DFT results

Compound, System, Method, Remark, Result
"GaF3(01-12), fivefold site", "ligand transfer F* + GeCl4 → Cl* + GeFCl3, which hands Cl to a top Ga atom (originally bonded to 5 F), 2.01 nm² surface cell", r2SCAN+rVV10, the ligand ends on another atom, difference in zero-point vibrational energy between the separated products and the separated reactants 0.00 eV
"hydroxylated α-Al2O3(1-102), with 4.1 terminal OH and 4.1 bridging OH per nm²", "etch step HCl(g) → Cl (on 1 Al) + H (on 1 OH) (HCl splitting its H-Cl bond, starting over Al and O), 1.22 nm² cell", r2SCAN+rVV10, -, ZPE correction to ΔE_rxn (product relative to separated reactants) 0.15 eV
(111)-oriented Cu2O with a clean surface, "ligand transfer O* + SOCl2 → O-SOCl* + Cl*, which hands Cl to a top Cu atom (originally bonded to 1 O), 1.24 nm² surface cell", r2SCAN+rVV10, includes a rearrangement of the surface, ZPVE correction to ΔE_rxn (product relative to separated reactants) 0.02 eV
Si(110) with one F on each top Si atom, "etch step (*Si)(*SiF)SiF2 + Br(g) → (*Si)SiBrF2 + *SiF• (Br• breaking the Si-Si chain bond; once the site has reacted with 1 F2), 1.25 nm² surface cell", r2SCAN+rVV10, without the halogen atom's spin-orbit coupling, ZPVE correction to ΔE_rxn (product relative to separated reactants) 0.02 eV